Formula; System; Method; Remark; Result
indium zinc oxide (amorphous, 5 In per 1 Zn); "In atom (bonded to 5 O; to 6 O without the defect; 2.39 Å from the defect) at an O vacancy with one H 3.4 Å away (charge -1; as H on metal; the missing O was bonded to 3 In and 1 Zn; the metals nearest to the vacant site are In at 1.7 Å, In at 2.0 Å, In at 2.4 Å, In at 2.5 Å and Zn at 3.7 Å)"; LAK on r²SCAN geometries; "such values missed their lab check, which had only other elements; a learned potential made the glass; the structure isn't a minimum in HSE06; it may ionize in a larger cell; metals trap two of the electrons, and in HSE06 such forms are almost never as stable as charge +1"; ¹¹⁵In NQCC (C_Q) 310 MHz
indium gallium oxide (amorphous, 3 In per 1 Ga); "In atom (bonded to 6 O; 3.02 Å from the defect) at interstitial H (charge -1; as H on metal; nearest metals Ga at 1.6 Å, Ga at 2.9 Å, In at 2.9 Å, In at 3.0 Å and Ga at 3.2 Å)"; r²SCAN; "such values missed their lab check, which had only other elements; a learned potential made the glass; usually not the lowest form at this charge"; "¹¹⁵In NQCC (C_Q) 347 MHz; electric field gradient asymmetry parameter 0.66"
amorphous phase of In-Ga-Zn-O with 10:1:1 cation stoichiometry; In atom (bonded to 6 O at 2.12 to 2.27 Å), defect-free, melt-quenched sample 7; r²SCAN with semicore states; "such values missed their lab check, which had only other elements; a learned potential made the glass"; ¹¹⁵In NQCC (C_Q) -175 MHz
indium zinc oxide (amorphous, 2 In per 1 Zn); "In atom (bonded to 5 O and 1 H; to 5 O without the defect; 2.04 Å from the defect) at an O vacancy holding one H (charge +1; as H on metal; the missing O was bonded to 3 In and 1 Zn; nearest metals Zn at 2.0 Å, In at 2.1 Å, In at 2.2 Å, In at 2.8 Å and In at 3.5 Å)"; HSE06 on r²SCAN geometries; "such values missed their lab check, which had only other elements; a learned potential made the glass"; ¹¹⁵In NQCC (C_Q) 163 MHz